{"formula": "aqueous equilibrium [WO3(OH)]⁻ + C2H2O4 ⇌ [WO2(C2O4)(OH)(H2O)]⁻", "case": "ligand, in any protonation state: oxalate", "xc": "ωB97M-V/SMD//B3LYP-D4 with 12 explicit outer waters", "remark": "not checked against measurements, and ωB97M-V/SMD's mean absolute error on binding constants is 1.8 log units; a structure keeps a stray imaginary mode", "logarithmic equilibrium constant log K at 25 °C": 11.6, "ΔrG° at 25 °C [kJ/mol]": -66.1}
{"formula": "gaseous Et2O⁺", "case": "doublet, cation of: diethyl ether", "xc": "ωB97X-D3(BJ)", "shortest C–H bond distance [Å]": 1.099, "longest C–H bond distance [Å]": 1.115, "carbon–carbon bond length [Å]": 1.506, "shortest C–O bond distance [Å]": 1.414, "longest C–O bond distance [Å]": 1.422}
{"formula": "2H-WSe2 (P63/mmc) with Nb on 3.12% of the W sites (5.0×10²⁰ cm⁻³)", "case": "bulk layered crystal, periodic array of neutral dopants, at the undoped r2SCAN+rVV10 lattice, no spin-orbit coupling", "xc": "LAK on r²SCAN+rVV10 geometries", "remark": "not checked against measurements", "energy of the conduction valley at 0.25 of the way from K to H relative to the band edge (undoped host) [eV]": 0.263, "change on doping in the energy of the conduction valley at 0.25 of the way from K to H relative to the band edge [eV]": 0.017, "depth of the valence valley at K below the valence band edge (undoped host) [eV]": 0.223, "change on doping in the depth of the valence valley at K below the valence band edge [eV]": -0.029}
{"formula": "a 4-atom Sb cluster on monolayer WSe2", "case": "lowest form found, unreacted with the surface", "xc": "r²SCAN+rVV10 in VASP", "remark": "this method missed its lab check", "Eb/n relative to isolated gas-phase atoms (positive = bound) [eV]": 2.39}
{"formula": "process BiOCl(g) + e⁻ → BiCl(g) + O⁺(g) + 2e⁻", "xc": "PBE0-D3(BJ)//ωB97X-D3(BJ)", "remark": "not checked against measurements", "thermochemical reaction threshold ΔE(0 K) [eV]": 17.07}
{"formula": "a-InGaZnO4 (low density, 4.75 g/cc)", "case": "Ga atom (bonded to 4 O; 1.97 Å from the defect) at an O vacancy (charge 0; the missing O was bonded to 2 In, 1 Ga and 1 Zn; nearest metals Ga at 2.0 Å, Zn at 2.5 Å, In at 2.6 Å, In at 2.9 Å and Zn at 3.3 Å)", "xc": "LAK on r²SCAN geometries", "remark": "such values missed their lab check; a learned potential made the glass", "C_Q(⁷¹Ga) [MHz]": 20.8}
{"formula": "bare monoclinic HfO2(-111)", "case": "reaction Hf* + Hacnac(g) → Hf(acnac)* + H* (on O) (acnac = 4-iminopent-2-en-2-olate) at a top Hf atom (originally bonded to 6 O), 1.31 nm² cell", "xc": "ωB97M-V//r²SCAN+rVV10", "remark": "not checked against measurements", "ΔE of ligand uptake [eV]": -2.74}
{"formula": "amorphous SiN:H containing 20 at.% hydrogen (modeled as Si44N62H26)", "case": "reaction Si-N + NH3 → Si-NH2 + H-N of one molecule with one Si-N bond, one bond picked for low TS energy, r = 1.78 Å, attacked Si coordination: 1 H + 3 N, leaving N coordination: 3 Si (107°, 120° to the bond)", "xc": "r²SCAN+rVV10", "remark": "the glass is a bond-switching model; rough, as the saddle's unstable mode wasn't resolved", "zero-point vibrational energy (ZPVE) correction to the saddle-point energy relative to the free molecule and the gas-free glass [eV]": 0.12}
{"formula": "rutile-phase TiO2", "case": "(001) epilayer, in-plane strain ε∥ = +0.5%, space group I212121, rutile prototype axes a ≤ b", "xc": "PBEsol", "remark": "the same calculation in PBEsol on the r2SCAN+rVV10 structure missed its lab check; its symmetry isn't settled", "optical dielectric constant ε_opt (E ∥ a)": 7.15, "ε^∞_bb": 7.15, "optical permittivity ε∞ along c": 8.76}
{"formula": "OH-covered a-SiO2 with 4.1 OH nm⁻²", "case": "reaction O-H* + (O)2Hf(C5H5)(NMe2)* → (O)3Hf(C5H5)* + HNMe2 (later ligand exchange; following O-H* + HfCp(NMe2)3 → O-Hf(C5H5)(NMe2)2* + HNMe2 and then O-H* + O-Hf(C5H5)(NMe2)2* → (O)2Hf(C5H5)(NMe2)* + HNMe2; the grafted Hf is bonded to two O of the surface), cell cross-section 1.45 nm² parallel to the surface", "xc": "HSE06-D3(BJ)//r²SCAN+rVV10", "remark": "r2SCAN+rVV10 missed its lab check on barriers; a lower path may exist; may be largely strain; one patch of a glass that a learned potential made", "activation energy barrier (Ea) [eV]": 2.74, "reverse activation barrier measured from the adsorbed final state [eV]": 3.67}
{"formula": "amorphous In-Ga-Zn oxide (In:Ga:Zn = 2:1:2)", "case": "Ga atom (bonded to 4 O; to 5 O without the defect; 2.54 Å from the defect) at an O vacancy holding one H (charge -1; as H on metal; the missing O was bonded to 2 In, 1 Ga and 1 Zn; nearest metals Zn at 1.9 Å, In at 2.0 Å, In at 2.5 Å, Ga at 2.6 Å and Zn at 3.2 Å)", "xc": "r2SCAN", "remark": "such values missed their lab check; a learned potential made the glass; metals trap two of the electrons, and in HSE06 such forms are almost never as stable as charge +1", "C_Q(⁷¹Ga) [MHz]": -22.5, "electric-field-gradient (EFG) asymmetry η": 0.87}
{"formula": "β-Si3N4(0001) with Cl and NH coverages of 6.0 and 6.0 nm⁻²", "case": "etch step (*N)2(*NH)SiCl + HF(g) → (*N)2(*NH)SiF + HCl(g) (HF replacing Cl), computational cell spanning 1.50 nm² in the surface plane", "xc": "r²SCAN+rVV10", "barrier ZPE correction (referenced to the adsorbed initial state) [eV]": -0.02, "zero-point energy difference, transition state minus isolated reactants [eV]": 0.02, "ΔZPE_ads (before reaction) [eV]": 0.04, "ZPE correction to the reaction energy (separated reactants → separated products) [eV]": -0.03}